Crystal	System	Theory	Remark	Core-level Si 2p binding-energy shift (relative to the mean line inside the Si) [eV]	Initial-state part of the Si 2p shift (relative to the mean line inside the Si) [eV]	Final-state (screening) part of the Si 2p shift (relative to the mean line inside the Si) [eV]
N-incorporated SiO$_{2}$ on Si(001)	Si atom (bonded to 1 O at 1.65 Å, 1 N at 1.79 Å and 2 Si at 2.35 to 2.37 Å; 0.4 Å into the Si from the interface) in a stack	PBEsol ΔSCF on HSE06 geometries	atoms' shifts narrowly missed their lab check; one small model of the interface; the frozen core made Si's shifts 12% too large in test molecules	1.63	1.06	0.57